According to r2SCAN, Y5Ga3 (space group P4/ncc) has a (ρλ)_max (worst transport axis) of 47.0 ×10⁻¹⁶ Ω m² and a spin polarisation of the current of -9 %.

At the r2SCAN level, Cs (space group P63/mmc) shows a Cs 5p orbital occupancy per atom of 6.0 and a barycentre of the filled part of the Cs 5p band referenced to the Fermi energy of -11.27 eV.

At the r²SCAN+rVV10 shifted to the HSE06 gap level, BaSm2Se4 (space group Pnma) (remark: 4f levels left out) shows a calculated absorption onset energy minus bandgap of 0.67 eV, a direct absorption onset at α = 10 μm⁻¹ of 3.42 eV, a direct-transition absorption coefficient α(589 nm) of 0.00 per μm and an ideal solar cell efficiency for a 0.5 μm thick absorber with direct absorption only of 7.8 %.

At the r²SCAN+U+rVV10 level, TlNiRhCl6 (space group P312) shows a spacing between the uppermost valence band and the next one of like spin of 0.01 eV.

According to r2SCAN, recoil-free γ-ray resonance absorption by tin-119 in Sc4Ga3Sn (space group Imm2) has a Sn isomer shift relative to CaSnO3 or SnO2 of 1.79 mm/s, a Sn quadrupole splitting of 0.71 mm/s, a V_zz(Sn) of -8.54 ×10²¹ V/m² and a η_Q(Sn) of 0.04.

According to r2SCAN, Cu2Zn4Al (space group Cmmm) has a width of the hyperbolic region of 0.00 eV and an average interband ε₂ between 800 and 2500 nm of 48.

According to r2SCAN, La2Rh2Ge (space group C2/c) has a mean atoms-in-molecules (AIM) basin volume for La of 21.9 Å^3, a mean atoms-in-molecules (AIM) basin volume for Rh of 22.0 Å^3 and a mean atoms-in-molecules (AIM) basin volume for Ge of 21.5 Å^3.

At the r2SCAN level, PrRe4Si2 (space group Cmmm) shows a R(450 nm) of 46 %, a R(550 nm) of 41 %, a R(633 nm) of 41 % and a R(650 nm) of 42 %.

According to r2SCAN, Sc3Hf2Cu3 (space group Immm) has a DOS at the Fermi level (SOC included) of 0.91 per eV per atom and a binding energy per atom relative to free atoms (SOC included) of 4.62 eV atom⁻¹.

At the r2SCAN level, HfAgZn11 (space group C2/m) shows a second-order elastic constant C11 of 158 GPa, a second-order elastic constant C12 of 74.6 GPa, a second-order elastic constant C13 of 77.7 GPa, a second-order elastic constant C22 of 177 GPa, a second-order elastic constant C23 of 84.4 GPa and a second-order elastic constant C33 of 173 GPa.

According to r2SCAN, Co2VIn (space group P4/mmm) has a formation energy per atom of -0.06 eV atom⁻¹.

At the r²SCAN+U level, tetragonal spinel CuCr2O4 shows a V_zz(Cu) of -17.3 ×10²¹ V/m², a η_Q(Cu) of 0.00, a magnitude of e²qQ/h at the Cu site of 92.0 MHz, a highest ν_NQR(Cu) of 46.0 MHz, a V_zz(Cr) of -1.42 ×10²¹ V/m² and a η_Q(Cr) of 0.45.

According to r²SCAN+rVV10 shifted to the HSE06 gap, C14H9Cu2N5S2 (space group P-1) has a calculated absorption onset energy minus bandgap of 0.06 eV, a direct absorption onset at α = 10 μm⁻¹ of 3.54 eV, a direct-transition absorption coefficient α(589 nm) of 0.00 per μm and an ideal solar cell efficiency for a 0.5 μm thick absorber with direct absorption only of 16.3 %.

At the r2SCAN level, Ti2NbSi2 (space group P4/mbm) shows a modulus of rigidity of 110 GPa, a Young's modulus (Y) of 270 GPa, a Poisson's ratio ν of 0.23, a D_calc of 5.30 g/cm^3, a bulk modulus under hydrostatic loading of 163 GPa and a universal elastic anisotropy index of 0.32.

According to r²SCAN+rVV10, KCuBr2 (space group Cmcm) has an electron effective mass along the a axis of 0.26 m0, an electron effective mass along c of 0.36 m0 and an electron effective mass m_e* along the b direction of 0.39 m0.

According to r2SCAN, Y2Zn6Ge3 (space group P-62m) has a modulus of rigidity of 55.5 GPa, a Young's modulus (Y) of 138 GPa, a Poisson's ratio ν of 0.24, a D_calc of 6.68 g/cm^3, a bulk modulus under hydrostatic loading of 88.9 GPa and a universal elastic anisotropy index of 0.01.